{"compound": "Ca₆TeSe₅", "space_group": "No. 12", "system": "T = 300 K", "method": "r²SCAN+rVV10", "intragranular κ_lat along the a axis (grain size 100 nm) [W/(m·K)]": 4.6, "lattice thermal conductivity κ_L of an individual 100 nm crystallite along the b axis [W/(m·K)]": 4.2, "lattice thermal conductivity κ_L of an individual 100 nm crystallite along the c axis [W/(m·K)]": 4.8}
{"compound": "CrOCl", "space_group": "No. 59", "system": "T = 600 K", "method": "r²SCAN+U+rVV10", "intragranular κ_lat along the a axis (grain size 100 nm) [W/(m·K)]": 14, "lattice thermal conductivity κ_L of an individual 100 nm crystallite along the b axis [W/(m·K)]": 10, "lattice thermal conductivity κ_L of an individual 100 nm crystallite along the c axis [W/(m·K)]": 0.56}